First-principles data

We ran RPBE//r²SCAN+rVV10 on the reaction Et2S2 → C2H5S* + C2H5S* (Et2S2 = diethyl disulfide) on Cu(111) (clean surface) (A = 0.88 nm² per cell) (remark: r2SCAN+rVV10 missed its lab check on barriers; crowded by its periodic images) and found that its activation energy Ea referenced to the adsorbed state is 0.27 eV and its transition-state energy relative to the separated reactants is 0.56 eV.
We ran r²SCAN on r²SCAN+rVV10 geometries on the reaction Si-O + HF → Si-F + H-O of one molecule with one Si-O bond in densified a-SiO2 (one typical bond, r = 1.63 Å, θ(Si–O–Si) = 131°, nearest neighbors of attacked Si: 4 O, of leaving O: 2 Si) (remark: not checked against measurements; the glass is a bond-switching model) and found that its E(pre-reaction complex) − E(empty glass) − E(free molecule) is -0.24 eV.